crystal; symmetry; case; theory; remark; stretching force constant between Ag and Si (the 4 nearest Si) [eV/Å²]
zinc-blende GeSi; F-43m; Ag on Ge's site, ordered model, charge -1; HSE06; "rough, as its electronic state depends on the k-points; the force constants are rough"; 5.7